Simulation summary

Within r2SCAN+rVV10, atomic H adsorbed on bare CoSi2(111), ending in a Si-Co-Si trilayer (areal density of adsorbates: 0.91 nm⁻²) (remark: not checked against measurements) is found to have an adsorption energy, defined as E(adsorbate/surface) − E(surface) − E(free adsorbate) of -2.95 eV and an adsorption energy per half H₂ molecule consumed, free H₂ as reference of -0.61 eV.

Within RPBE//rev-vdW-DF2, CH3CH2CHCH2 adsorbed on Ru(10-11) (remark: the same calculation in rev-vdW-DF2 missed its lab check) is found to have an energy of adsorption (negative = exothermic) of -0.47 eV and an E_f (vs. CH₄(g), H₂(g)) of 3.36 eV.

SiCl4 adsorbed on bare Ta(110) (coverage 0.81 per nm², intact) was studied in RPA@PBEsol//r2SCAN+rVV10 (remark: not checked against measurements; at best metastable, as a reacted form is lower in r2SCAN+rVV10), where its adsorption energy, defined as E(adsorbate/surface) − E(surface) − E(free adsorbate) equals -0.15 eV.

Within HSE06-D3//r2SCAN+rVV10, adsorbed SiHCl₃ on an isolated S-deficient MoS₂ monolayer, one out of every 16 upper-face S atoms being absent (molecular adsorption, coverage 0.72 nm⁻²) (remark: not checked against measurements) is found to have an adsorption energy, defined as E(adsorbate/surface) − E(surface) − E(free adsorbate) of -0.66 eV.

Within r2SCAN+rVV10 in VASP, SiH₄ adsorbed on silicon (100)-(2×1) terminated with one H per dimer atom (molecular adsorption, coverage 0.85 nm⁻²) (remark: not checked against measurements) is found to have an adsorption energy, defined as E(adsorbate/surface) − E(surface) − E(free adsorbate) of -0.20 eV.

Within r2SCAN+rVV10, atomic Cl adsorbed on bare tetragonal W2N(001), of the β-Mo2N type (areal density of adsorbates: 0.68 nm⁻²) (remark: this method missed its lab check; the surface is metastable, as it has a lower form) is found to have an adsorption energy, defined as E(adsorbate/surface) − E(surface) − E(free adsorbate) of -4.56 eV and an adsorption energy per half Cl₂ molecule consumed, free Cl₂ as reference of -3.25 eV.

Within rev-vdW-DF2, adsorbed AsH₃ on the clean (001) surface of C54-TiSi₂ (molecular adsorption, coverage 0.64 nm⁻²) (remark: not checked against measurements; the thin slab distorts; the surface is metastable, as it has a lower form; at best metastable, as a reacted form is lower in r2SCAN+rVV10) is found to have an adsorption energy, defined as E(adsorbate/surface) − E(surface) − E(free adsorbate) of -0.91 eV.

methanol on clean Ti(0001) (molecular adsorption, coverage 0.84 nm⁻²) was studied in RPBE (remark: the same calculation in r2SCAN+rVV10 missed its lab check; the slab's magnetism is unchecked; at best metastable, as a reacted form is lower in r2SCAN+rVV10), where its adsorption energy, defined as E(adsorbate/surface) − E(surface) − E(free adsorbate) equals -0.31 eV.

Within HSE06-D3//r2SCAN+rVV10, HfCl₄ adsorbed on hydroxylated rutile SnO₂(110), with 4.7 terminal OH and 4.7 bridging OH per nm² (molecular adsorption, coverage 0.78 nm⁻²) (remark: not checked against measurements; depends on the slab's thickness) is found to have an adsorption energy, defined as E(adsorbate/surface) − E(surface) − E(free adsorbate) of -2.13 eV.

NH₂/α-cristobalite SiO₂(101), single-silanol density 4.9 nm⁻² (molecular adsorption, coverage 0.61 nm⁻²) was studied in rev-vdW-DF2//r2SCAN+rVV10 (remark: the same calculation in r2SCAN+rVV10 missed its lab check), where its adsorption energy, defined as E(adsorbate/surface) − E(surface) − E(free adsorbate) equals -0.56 eV.

Cl adatom on amorphous HfO₂ with 6.7 OH/nm² (areal density of adsorbates: 0.84 nm⁻²) was studied in HSE06-D3//r2SCAN+rVV10 (remark: not checked against measurements; one small patch, and a learned potential made the glass), where its adsorption energy, defined as E(adsorbate/surface) − E(surface) − E(free adsorbate) equals -1.41 eV and its adsorption energy per half Cl₂ molecule consumed, free Cl₂ as reference equals -0.09 eV.

Within rev-vdW-DF2, Cu(111) with adsorbed CH₂CNH (remark: this method missed its lab check) is found to have an energy of adsorption (negative = exothermic) of -0.78 eV and a ΔEf (vs. CH₄(g), NH₃(g), H₂(g)) of 3.52 eV.

Within r2SCAN+rVV10, ZrCp(NMe2)3 adsorbed on bare Ge(100), with buckled dimers (p(2×2)) (molecular adsorption, coverage 0.78 nm⁻²) (remark: this method missed its lab check) is found to have an adsorption energy, defined as E(adsorbate/surface) − E(surface) − E(free adsorbate) of -2.08 eV.

Within rev-vdW-DF2, SiH3(NEt2) adsorbed on bare Mo(110) (coverage 0.89 per nm², intact) (remark: the same calculation in r2SCAN+rVV10 missed its lab check; at best metastable, as a reacted form is lower in r2SCAN+rVV10) is found to have an adsorption energy, defined as E(adsorbate/surface) − E(surface) − E(free adsorbate) of -3.06 eV.

Within r2SCAN+rVV10, Ru(EtCp)2 adsorbed on bare TiN(100) (molecular adsorption, coverage 0.86 nm⁻²) (remark: this method missed its lab check) is found to have an adsorption energy, defined as E(adsorbate/surface) − E(surface) − E(free adsorbate) of -1.08 eV.

Hf(NMe2)4 adsorbed on bare wurtzite ZnO(10-10) (molecular adsorption, coverage 0.54 nm⁻²) was studied in ωB97M-V//r2SCAN+rVV10 (remark: not checked against measurements), where its adsorption energy, defined as E(adsorbate/surface) − E(surface) − E(free adsorbate) equals -4.22 eV.

Within r2SCAN+rVV10, Ti(OMe)4 adsorbed on hydroxylated monoclinic ZrO2(-111), with 4.5 bridging OH per nm² (coverage 0.75 per nm², intact) (remark: not checked against measurements; counts from the monomer, though the vapour can be largely dimers; a bond of the surface opens) is found to have an adsorption energy, defined as E(adsorbate/surface) − E(surface) − E(free adsorbate) of -3.58 eV.

HfCl4 adsorbed on GaN(0001), with OH on three in four of the top Ga atoms and H2O on the rest (coverage 0.95 per nm², intact) was studied in ωB97M-V//r2SCAN+rVV10 (remark: not checked against measurements; the slab has an unscreened polarization field; the surface is metastable, as it has a lower form; a bond of the surface opens), where its adsorption energy, defined as E(adsorbate/surface) − E(surface) − E(free adsorbate) equals -2.40 eV.

Within HSE06-D3//r2SCAN+rVV10, SiH2(NMe2)2 adsorbed on amorphous Al2O3 with 7.2 OH per nm² (molecular adsorption, coverage 0.90 nm⁻²) (remark: not checked against measurements; one small patch, and a learned potential made the glass; the surface is metastable, as it has a lower form) is found to have an adsorption energy, defined as E(adsorbate/surface) − E(surface) − E(free adsorbate) of -1.40 eV.

W(110) with adsorbed SiBr₂(CH₃)₂ was studied in RPBE//rev-vdW-DF2 (remark: the same calculation in rev-vdW-DF2 missed its lab check), where its energy of adsorption (negative = exothermic) equals 0.20 eV and its formation energy ΔEf with respect to gaseous CH₄, SiH₄, HBr and H₂ equals -0.75 eV.

Within optB88-vdW//rev-vdW-DF2, SiH₃OCH₃ adsorbed on the Si-terminated NbSi₂(101̄2) surface (remark: the same calculation in rev-vdW-DF2 missed its lab check; some starts fell apart, so it may be short-lived) is found to have an energy of adsorption (negative = exothermic) of -1.00 eV and a formation energy ΔEf with respect to gaseous CH₄, H₂O, SiH₄ and H₂ of -0.59 eV.

AlHF₂ adsorbed on the Al-terminated RuAl(100) surface was studied in r2SCAN+rVV10//rev-vdW-DF2 (remark: the same calculation in rev-vdW-DF2 missed its lab check), where its energy of adsorption (negative = exothermic) equals -2.74 eV and its formation energy with Al(s), HF(g) and H₂(g) as reference states equals -4.91 eV.

Within ωB97M-V//r2SCAN+rVV10, CF₃COOH adsorbed on the hydrogen-terminated Si₀.₅Ge₀.₅(100) surface with a (2×1) dimer reconstruction and a single H on each dimer atom (molecular adsorption, coverage 0.82 nm⁻²) (remark: not checked against measurements; one random arrangement of the alloy; at best metastable, as a reacted form is lower in r2SCAN+rVV10) is found to have an adsorption energy, defined as E(adsorbate/surface) − E(surface) − E(free adsorbate) of -0.41 eV.

Within r2SCAN+rVV10//rev-vdW-DF2, Ni(111) with adsorbed CO (remark: the same calculation in rev-vdW-DF2 missed its lab check) is found to have an energy of adsorption (negative = exothermic) of -2.03 eV and a ΔEf (vs. CH₄(g), H₂O(g), H₂(g)) of 1.04 eV.

H₂O adsorbed on Rh(111) already carrying 9.9 CO adsorbates per square nanometre (lateral cell area: 1.01 nm²) was studied in rev-vdW-DF2 (remark: this method missed its lab check on clean surfaces), where its energy of adsorption (negative = exothermic) equals -0.78 eV and its change in adsorption energy relative to the clean surface (positive = weaker binding) equals -0.27 eV.

HI adsorbed on Si-terminated TaSi2(10-12) was studied in r2SCAN+rVV10//rev-vdW-DF2 (remark: the same calculation in rev-vdW-DF2 missed its lab check), where its energy of adsorption (negative = exothermic) equals -0.33 eV.

O₃ adsorbed on a clean amorphous InGaZnO₄ surface (molecular adsorption, coverage 0.86 nm⁻²) was studied in r2SCAN+rVV10 (remark: not checked against measurements; the gap nearly closes, so it's sensitive to the cell and method; one small patch, and a learned potential made the glass), where its adsorption energy, defined as E(adsorbate/surface) − E(surface) − E(free adsorbate) equals -1.02 eV.

Ru(EtCp)2 adsorbed on a free sheet of graphene (molecular adsorption, coverage 0.77 nm⁻²) was studied in RPBE-D3//r2SCAN+rVV10 (remark: not checked against measurements), where its adsorption energy, defined as E(adsorbate/surface) − E(surface) − E(free adsorbate) equals -0.66 eV.

atomic F adsorbed on Al-terminated θ-CuAl2(001) was studied in RPBE//rev-vdW-DF2 (remark: the same calculation in rev-vdW-DF2 missed its lab check), where its energy of adsorption (negative = exothermic) equals -5.24 eV and its E_f (vs. HF(g), H₂(g)) equals -1.56 eV.

TaF5 adsorbed on bare Ir(111) (coverage 0.98 per nm², intact) was studied in r2SCAN+rVV10 (remark: this method missed its lab check; counts from the monomer, though the vapour can be largely dimers), where its adsorption energy, defined as E(adsorbate/surface) − E(surface) − E(free adsorbate) equals -0.96 eV.

Ta(NMe2)5 adsorbed on bare InP(110) (molecular adsorption, coverage 0.68 nm⁻²) was studied in rev-vdW-DF2//r2SCAN+rVV10 (remark: the same calculation in r2SCAN+rVV10 missed its lab check), where its adsorption energy, defined as E(adsorbate/surface) − E(surface) − E(free adsorbate) equals -1.05 eV.

Within HSE06-D3//r2SCAN+rVV10, SiCl₄ on clean GaAs(110) (molecular adsorption, coverage 0.74 nm⁻²) (remark: the same calculation in r2SCAN+rVV10 missed its lab check; at best metastable, as a reacted form is lower in r2SCAN+rVV10) is found to have an adsorption energy, defined as E(adsorbate/surface) − E(surface) − E(free adsorbate) of -0.67 eV.